Calculated properties

r2SCAN+D4 predicts that Bi₂Ge₃Se₆ (space group R3m) has a shear modulus of 17 GPa and a Young's modulus of 43 GPa.
r2SCAN gives Ca₃Co₂O₆ (space group R3̄c) a cell volume per atom of 11.1 A^3/atom.
r2SCAN gives LuCo (space group Pm3̄m) a compression modulus of 89 GPa.
r2SCAN predicts that CoZnB(010) surface (space group Cmcm) has a surface energy σ of 1.34 J m-2.
r2SCAN predicts that TiTaW₂C₄ (space group P3̄m1) has a compression modulus of 346 GPa.
r2SCAN gives Li3Zr12O8N8 (space group R-3m) a mass density of 6.11 g cm⁻³, a decomposition energy (negative if stable) of 92 meV per atom, a cohesive energy E_c of 6.74 eV per atom and a density of states at the Fermi level of 0.32 per eV per atom.
r2SCAN+rVV10 predicts that Y₈O₇(O₂)₅ (space group P1̄) has a formation energy of -3.13 eV per atom.
r2SCAN predicts that Cu₂BeGeS₄ (space group I4̄) has a compression modulus of 89 GPa.
r2SCAN+U+rVV10 predicts that Cu₂O (space group C2/m) (element: Cu) has a principal EFG component V_zz at Cu of -10.33 10²¹ V/m², a η_Q(Cu) of 0.01, a ⁶³Cu quadrupole coupling constant of 54.96 MHz and a ⁶³Cu nuclear quadrupole resonance frequency of 27.48 MHz.
r2SCAN predicts that Mn₂FeRh₄Sn (space group Pmmn) has a compression modulus of 192 GPa.
PBEsol predicts that NaBeB₃O₆ (space group C222₁) has a formation energy of -2.43 eV per atom.
PBEsol predicts that Sc₂MoSi₂ (space group P4/mbm) has a compression modulus of 135 GPa.
a learned potential, on slabs that it relaxed and DFT didn't gives CsSnTe2 (space group P-1) a mean surface energy γ of the equilibrium morphology (slabs relaxed by ML force field, not by DFT) of 0.18 J m-2, a percentage area of the dominant form in the equilibrium habit, from slabs optimised with a machine-learned interatomic potential and not DFT of 34 %, a Wulff shape flatness (MLIP-relaxed slabs, no DFT relaxation) of 1.13, an equilibrium crystal shape (ECS) elongation from MLFF-relaxed slabs without DFT relaxation of 1.3 and a sphericity Ψ of the Wulff construction from slabs optimized with a machine-learned interatomic potential and not with DFT of 0.86.
r2SCAN+rVV10 predicts that Li₂HfGeO₅ (space group P4/nmm) has a compression modulus of 134 GPa.
RPBE gives LaPdAsO(102) surface (space group P4/nmm) a *CO adsorption energy ΔE from RPBE of -0.14 eV.
a learned potential, on slabs that it relaxed and DFT didn't predicts that BaCu₂O₄ (space group Pnma) has a mean surface energy γ of the equilibrium morphology (slabs relaxed by ML force field, not by DFT) of 0.61 J m-2, a percentage area of the dominant form in the equilibrium habit, from slabs optimised with a machine-learned interatomic potential and not DFT of 44 %, a Wulff shape flatness (MLIP-relaxed slabs, no DFT relaxation) of 1.14, an equilibrium crystal shape (ECS) elongation from MLFF-relaxed slabs without DFT relaxation of 2.39 and a sphericity Ψ of the Wulff construction from slabs optimized with a machine-learned interatomic potential and not with DFT of 0.75.
HSE06 gives Ca₃CdO₄ (space group Cmmm) a calculated VBM–CBM gap of 4.25 eV.
r2SCAN predicts that NiPtP₄ (space group P2₁/c) has a cell volume per atom of 14.6 A^3/atom.
r2SCAN gives Li₃Ca₃Nd₃Mg₁₇Zn₃ (space group R3m) (ISPIN = 1) a mass density of 2.81 g cm⁻³ and a density of states at the Fermi level of 0.56 per eV per atom.
r2SCAN predicts that GaAlSi₂C₂N₂ (space group Pm) has a net magnetization of 0.00 μB per atom.
r2SCAN predicts that Ni₄IrB₃(112) surface (space group I4/mcm) (ISPIN = 1) has a surface energy σ of 1.69 J m-2.
r2SCAN predicts that wurtzite InSb(101̄0) surface (remark: on (10−10), next to In and Sb) has a H₂ dissociation barrier starting from the gas-phase molecule at the r2SCAN level of 1.39 eV, a r2SCAN dissociative adsorption energy of H₂ (adjacent fragments) of 0.61 eV and a H₂ dissociation TS energy (r2SCAN) of 1.39 eV.
r2SCAN+U+rVV10 gives NiMo₂O₇ (space group P3̄) a cell volume per atom of 12.4 A^3/atom.
r2SCAN gives CuGaAl (space group F4̄3m) a mass density of 5.69 g cm⁻³, a decomposition energy (negative if stable) of -9 meV per atom, a cohesive energy E_c of 3.61 eV per atom and a density of states at the Fermi level of 0.25 per eV per atom.
r2SCAN gives BaPdO₂(110) surface (space group Cmcm) a surface energy σ of 0.51 J m-2.
r2SCAN gives Nb₁₅VMn₁₅Be (space group R3m) a formation energy of 0.03 eV per atom.
r2SCAN gives Zr2Ag2Al (space group P-3m1) a cell volume per atom of 19.5 A^3/atom.
r2SCAN predicts that Ba2In2B3N3 (space group P321) has a formation energy of -0.87 eV per atom.
HSE06+D3 gives MoAs₂Se (space group P1̄) a formation energy of -0.34 eV per atom.
r2SCAN gives Ag₂MgGeS₄ (space group I4̄2m) a cell volume per atom of 22.4 A^3/atom.
r2SCAN+rVV10 predicts that Cs2MgTe2 (space group P42/mnm) has a cell volume per atom of 54.9 A^3/atom.
r2SCAN+rVV10 gives Li2MgSiTe4 (space group I-4) a shear modulus of 11 GPa and a Young's modulus of 30 GPa.